crystal; system; functional; remark; E_a relative to separately adsorbed reactants [eV]
reaction Ru(Me-amd)2(CO)2* + H* → Ru(Me-amd)(CO)2* + HMe-amd* on Ru(10-11); HMe-amd: N,N'-dimethylacetamidine, Me-amd: N,N'-dimethylacetamidinate; rev-vdW-DF2; "this method missed its lab check; the saddle is only one stage's, and another may be higher; DFT didn't follow the whole path"; 1.76